Simulation summary

Compound & Symmetry & Case & measured & Theory & Remark & Result \\
\hline
In$_{2}$SbTe & P4/mmm, no. 123 & - & - & r2SCAN meta-GGA & without LO-TO splitting & highest-frequency Γ mode without LO–TO splitting 138 cm^-1 \\
ordered Sc$_{0.5}$In$_{0.25}$Ga$_{0.25}$N & P2/m, no. 10 & +0.8% isotropic strain within the (001) plane & - & HSE06 hybrid DFT & - & calculated lowest direct band-gap energy E$_{dir}$ 3.074 eV \\
titanium (Ti) & P6/mmm, no. 191 & - & Ti (hexagonal): band gap 0 eV (a metal, no gap) & HSE06 hybrid DFT & - & calculated band-gap energy 0.00 eV \\
intermetallic Pt$_{3}$AuAl$_{8}$ & Pm$\bar{3}$m, no. 221 & - & - & HSE06 hybrid DFT & - & density of states within about 0.4 eV of the Fermi energy 0.322 states/eV per atom \\